According to DFT (r2SCAN), an O atom (bonded to 1 Ga and 2 Zn at 1.81 to 1.95 Å) in a-InGaZnO4 at a low density of 5.24 g/cm³ (defect-free, quenched sample 6) (remark: such values missed their lab check; a learned potential made the glass; the sign means little, as η is near 1) has a ¹⁷O quadrupolar coupling constant C_Q of 4.08 MHz and a η (EFG) of 0.98.